At the PBEsol on HSE06 geometries level, Ge-site Ga complexed with Ge-site Ga in argutite (germania) (charge 0, spin 1, about Cs symmetry, nucleus: O with 3 Ge at 1.89 to 1.90 Å, 4.9 Å from the atom with the most spin, mean of 2 alike) (remark: not a gapped ground state in this method) shows an isotropic ¹⁷O HFCC of -1.31 MHz, an anisotropic ¹⁷O hyperfine coupling constant b (A∥ = a + 2b) of -3.47 MHz, a ¹⁷O quadrupole coupling constant of 7.03 MHz and a spin density integrated over the atom's Voronoi cell of 0.043 electrons. At the DFT-HSE06 level, a Cu interstitial defect complexed with Si-site Hf in alpha-quartz silica (P3$_{2}$21) (charge +2, spin 1/2, about C1 symmetry, nucleus: O with 2 Si at 1.68 Å and 1 Cu at 1.92 Å, 1.92 Å from the atom with the most spin) shows an isotropic ¹⁷O HFCC of -30.6 MHz, an anisotropic ¹⁷O hyperfine coupling constant b (A∥ = a + 2b) of -9.30 MHz, a ¹⁷O quadrupole coupling constant of 5.29 MHz, a quadrupolar asymmetry parameter η$_{Q}$ of 0.50, a spin density integrated over the atom's Voronoi cell of 0.047 electrons and a l = 0 projected spin population in the atom's PAW sphere of 0.004 electrons. At the PBEsol on HSE06 geometries level, Mg-site Hf in rock-salt magnesium oxide (charge 0, spin 1, about C2h symmetry, nucleus: O with 5 Mg at 2.04 to 2.13 Å and 1 Hf at 2.19 Å, 2.19 Å from the atom with the most spin, mean of 2 alike) (remark: another electronic state than HSE06's; not a gapped ground state in this method) shows an isotropic ¹⁷O HFCC of -17.4 MHz, an anisotropic ¹⁷O hyperfine coupling constant b (A∥ = a + 2b) of -3.67 MHz, a ¹⁷O quadrupole coupling constant of -0.91 MHz and a spin density integrated over the atom's Voronoi cell of 0.080 electrons. At the DD-PBE0 on HSE06 geometries level, Zr-site Nb complexed with O-site Cl in monoclinic zirconium dioxide (P2$_{1}$/c) (charge 0, spin 1, on the O site with 3 Zr at a mean 2.09 Å, about C1 symmetry, nucleus: O with 3 Zr at 2.15 to 2.24 Å and 1 Nb at 2.24 Å, 2.24 Å from the atom with the most spin) shows an isotropic ¹⁷O HFCC of 1.07 MHz, an anisotropic ¹⁷O hyperfine coupling constant b (A∥ = a + 2b) of 1.16 MHz, a ¹⁷O quadrupole coupling constant of -1.37 MHz and a spin density integrated over the atom's Voronoi cell of 0.046 electrons. According to DFT-HSE06, Ca on Al's site in alpha-Al2O3 (R-3c) (charge 0, spin 1/2, about C1 symmetry, nucleus: O with 3 Al at 1.86 to 1.96 Å, 1 O at 2.12 Å and 1 Ca at 2.15 Å, with the most spin) has an isotropic ¹⁷O HFCC of -68.9 MHz, an anisotropic ¹⁷O hyperfine coupling constant b (A∥ = a + 2b) of -76.9 MHz, a ¹⁷O quadrupole coupling constant of -7.21 MHz, a quadrupolar asymmetry parameter η$_{Q}$ of 0.24, a spin density integrated over the atom's Voronoi cell of 0.461 electrons and a l = 0 projected spin population in the atom's PAW sphere of 0.012 electrons. According to DFT-HSE06, N on O's site next to N on O's site in anatase TiO2 (I41/amd) (charge -1, spin 1/2, about C1 symmetry, nucleus: O with 3 Ti at 1.93 to 1.99 Å, 2.76 Å from the atom with the most spin) (remark: this charge is never the stable one) has an isotropic ¹⁷O HFCC of -9.05 MHz, an anisotropic ¹⁷O hyperfine coupling constant b (A∥ = a + 2b) of -5.12 MHz, a ¹⁷O quadrupole coupling constant of -1.07 MHz, a quadrupolar asymmetry parameter η$_{Q}$ of 0.61, a spin density integrated over the atom's Voronoi cell of 0.031 electrons and a l = 0 projected spin population in the atom's PAW sphere of 0.001 electrons. According to DD-PBE0 on HSE06 geometries, N on O's site next to P on Si's site in ZrSiO4 (I41/amd) (charge -1, spin 1/2, about C1 symmetry, nucleus: O with 1 Si at 1.61 Å and 2 Zr at 2.19 to 2.22 Å, 2.22 Å from the atom with the most spin) (remark: this charge is never the stable one) has an isotropic ¹⁷O HFCC of 6.02 MHz, an anisotropic ¹⁷O hyperfine coupling constant b (A∥ = a + 2b) of -1.78 MHz and a spin density integrated over the atom's Voronoi cell of 0.041 electrons. According to DD-PBE0 on HSE06 geometries, Zn-site Ga complexed with Zn-site Cu in wurtzite zinc oxide (P6$_{3}$mc) (charge +1, spin 1/2, about C1 symmetry, nucleus: O with 1 Ga at 1.84 Å, 2 Zn at 2.01 Å and 1 Cu at 2.20 Å, 2.2 Å from the atom with the most spin) has an isotropic ¹⁷O HFCC of 2.08 MHz, an anisotropic ¹⁷O hyperfine coupling constant b (A∥ = a + 2b) of 0.56 MHz, a ¹⁷O quadrupole coupling constant of -2.68 MHz and a spin density integrated over the atom's Voronoi cell of 0.000 electrons. According to DFT-HSE06, S on O's site next to Ti on Hf's site in monoclinic HfO2 (P21/c) (charge +1, spin 1/2, on the O site with 3 Hf at a mean 2.08 Å, about C1 symmetry, nucleus: O with 2 Hf at 2.06 to 2.09 Å, 1 Ti at 2.19 Å and 1 S at 2.27 Å, 2.27 Å from the atom with the most spin) (remark: this charge is never the stable one) has an isotropic ¹⁷O HFCC of -63.0 MHz, an anisotropic ¹⁷O hyperfine coupling constant b (A∥ = a + 2b) of -51.9 MHz, a ¹⁷O quadrupole coupling constant of -3.99 MHz, a quadrupolar asymmetry parameter η$_{Q}$ of 0.18, a spin density integrated over the atom's Voronoi cell of 0.311 electrons and a l = 0 projected spin population in the atom's PAW sphere of 0.009 electrons. At the DFT-HSE06 level, Ag on Sn's site in rutile SnO2 (P42/mnm) (charge -1, spin 1, about D2h symmetry, nucleus: O with 2 Sn at 2.02 Å and 1 Ag at 2.12 Å, 2.12 Å from the atom with the most spin, mean of 2 alike) shows an isotropic ¹⁷O HFCC of -47.9 MHz, an anisotropic ¹⁷O hyperfine coupling constant b (A∥ = a + 2b) of -12.5 MHz, a ¹⁷O quadrupole coupling constant of 7.50 MHz, a quadrupolar asymmetry parameter η$_{Q}$ of 0.11, a spin density integrated over the atom's Voronoi cell of 0.147 electrons and a l = 0 projected spin population in the atom's PAW sphere of 0.012 electrons. At the DFT-HSE06 level, Ti-site Mn in tetragonal STO (I4/mcm) (charge -1, spin 2, about C1 symmetry, nucleus: O with 1 Ti at 1.83 Å, 1 Mn at 2.09 Å and 4 Sr at 2.65 to 2.82 Å, 2.09 Å from the atom with the most spin, mean of 2 alike) (remark: some of the distortion may be the host's own) shows an isotropic ¹⁷O HFCC of -16.3 MHz, an anisotropic ¹⁷O hyperfine coupling constant b (A∥ = a + 2b) of -1.84 MHz, a ¹⁷O quadrupole coupling constant of -0.42 MHz, a quadrupolar asymmetry parameter η$_{Q}$ of 0.40, a spin density integrated over the atom's Voronoi cell of 0.060 electrons and a l = 0 projected spin population in the atom's PAW sphere of 0.007 electrons. According to PBEsol on HSE06 geometries, Hf-site Ag in ordered Hf$_{0.5}$Zr$_{0.5}$O$_{2}$ (Pc) (polar orthorhombic phase, Hf and Zr in alternate (001) planes, charge -2, spin 1/2, about C1 symmetry, nucleus: O with 1 Hf at 2.12 Å, 2 Zr at 2.14 to 2.21 Å and 1 Ag at 2.28 Å, 2.28 Å from the atom with the most spin) has an isotropic ¹⁷O HFCC of -33.0 MHz, an anisotropic ¹⁷O hyperfine coupling constant b (A∥ = a + 2b) of -16.4 MHz, a ¹⁷O quadrupole coupling constant of -1.17 MHz and a spin density integrated over the atom's Voronoi cell of 0.104 electrons. According to DFT-HSE06, Mn on Si's site in Si2N2O (Cmc21) (charge +1, spin 1, about C1 symmetry, nucleus: O with 1 Si at 1.66 Å and 1 Mn at 1.68 Å, 1.68 Å from the atom with the most spin) has an isotropic ¹⁷O HFCC of -1.73 MHz, an anisotropic ¹⁷O hyperfine coupling constant b (A∥ = a + 2b) of 4.19 MHz, a ¹⁷O quadrupole coupling constant of -4.88 MHz, a quadrupolar asymmetry parameter η$_{Q}$ of 0.14, a spin density integrated over the atom's Voronoi cell of 0.013 electrons and a l = 1 component of the spin population in the atom's PAW sphere of -0.003 electrons. According to DFT-HSE06, Hf-site Ti complexed with O-site N in hafnon (hafnium silicate) (charge 0, spin 1/2, about Cs symmetry, nucleus: O with 1 Si at 1.62 Å and 2 Hf at 2.11 to 2.26 Å, 2.84 Å from the atom with the most spin, mean of 2 alike) has an isotropic ¹⁷O HFCC of -1.83 MHz, an anisotropic ¹⁷O hyperfine coupling constant b (A∥ = a + 2b) of -2.41 MHz, a spin density integrated over the atom's Voronoi cell of 0.012 electrons and a l = 1 component of the spin population in the atom's PAW sphere of 0.010 electrons. At the r2SCAN on HSE06 geometries level, an O vacancy defect complexed with La-site Si in A-lanthana (charge +2, spin 1/2, on the O site with 6 La at a mean 2.73 Å, about Cs symmetry, nucleus: O with 4 La at 2.35 to 2.45 Å, 2.35 Å from the atom with the most spin) (remark: in a test radical the isotropic part was over 25% off the all-electron value) shows an isotropic ¹⁷O HFCC of -7.05 MHz and an anisotropic ¹⁷O hyperfine coupling constant b (A∥ = a + 2b) of -0.94 MHz. According to PBEsol on HSE06 geometries, an O vacancy defect complexed with O-site S in monoclinic gallium(III) oxide (charge +1, spin 1/2, on the O site with 3 Ga at a mean 1.91 Å and the O site with 3 Ga at a mean 1.91 Å, about C1 symmetry, nucleus: O with 4 Ga at 1.92 to 2.08 Å, 4.23 Å from the atom with the most spin) (remark: this charge is never the stable one) has an isotropic ¹⁷O HFCC of -34.0 MHz, an anisotropic ¹⁷O hyperfine coupling constant b (A∥ = a + 2b) of -3.07 MHz, a ¹⁷O quadrupole coupling constant of -2.57 MHz and a spin density integrated over the atom's Voronoi cell of 0.025 electrons. At the DFT-HSE06 level, Zr on Y's site in cubic Y2O3 (Ia-3) (charge 0, spin 1/2, on the Y site with 6 O at a mean 2.28 Å, about C3 symmetry, nucleus: O with 1 Zr at 2.25 Å and 3 Y at 2.29 to 2.33 Å, 2.25 Å from the atom with the most spin, mean of 3 alike) shows an isotropic ¹⁷O HFCC of -2.83 MHz, an anisotropic ¹⁷O hyperfine coupling constant b (A∥ = a + 2b) of -1.43 MHz, a ¹⁷O quadrupole coupling constant of -1.06 MHz, a quadrupolar asymmetry parameter η$_{Q}$ of 0.57, a spin density integrated over the atom's Voronoi cell of 0.016 electrons and a l = 1 component of the spin population in the atom's PAW sphere of 0.004 electrons.